According to r2SCAN+rVV10, a (10$\bar{1}$) slab of bismuth scandium selenide (Bi$_3$ScSe$_6$) (P2$_1$/m, no. 11) has an E$_{surf}$ of 0.3 J m-2.
At the Boltzmann equation in r2SCAN+rVV10, with Pt's mass set to 58.7 level, NdPtI (P-3m1) (temperature: 300, mass of: Pt, mass: 58.7) shows an off-diagonal share of the phonon thermal conductivity at room temperature from r2SCAN Boltzmann transport with one atomic species assigned a different mass of 7.00 %, a four-phonon contribution to the total scattering rate of heat-carrying phonons at room temperature with one element's mass modified (BTE, r2SCAN) of 9.0 %, a mean free path above which phonons carry half of the heat at room temperature (Boltzmann transport equation, r²SCAN, altered mass for one element) of 9.9 nm, an a-axis lattice thermal conductivity κ$_{lat}$ at room temperature with mass substitution on one element (r2SCAN, phonon BTE) of 2.59 W m-1 K-1, a b-direction κ$_{ph}$ at room temperature from the Peierls–Boltzmann equation at the r²SCAN level, with one element assigned a different atomic mass of 2.59 W m-1 K-1 and a κ$_L$ along c at room temperature (r2SCAN BTE, mass of one atomic species changed) of 0.61 W m-1 K-1.
At the HSE06 level, lithium mercury bromide (LiHgBr$_3$) (Pnma, no. 62) shows a calculated direct gap E$_g$^dir of 3.12 eV.
According to r²SCAN, the (010) surface of MgHg2Te3 (Cc) has an E$_{surf}$ of 0.2 J m-2.
At the r2SCAN, Reuss's bound at 300 K level, MAX-phase Nb$_2$GaC shows a bulk modulus in the Reuss approximation at room temperature from the r2SCAN meta-GGA of 180.5 GPa.
According to r²SCAN, Fe4GeAs3 (R3) has a density ρ of 7.38 g/cm3, an energy above the convex hull of competing phases of 244 meV per atom, an atomization energy per atom of 3.76 eV/atom and a D(E$_F$) of 0.48 per eV per atom.
According to r2SCAN+rVV10, the InSiTe$_3$(0001) surface (P$\bar{3}$1m, no. 162) has an E$_{surf}$ of 0.1 J m-2.
According to G0W0 with spin-orbit coupling, ordered Mg$_{0.5}$Zn$_{0.5}$S (Pna2$_1$, no. 33) has a calculated E$_g$ of 4.7 eV.